- Bi2RuFeO6 (R3): MACE-MPA-0 (machine-learned potential) bulk elastic modulus 77 GPa
- ZrCuSiAs (P4/nmm): DFT-PBEsol atomic volume 15.8 Å³ per atom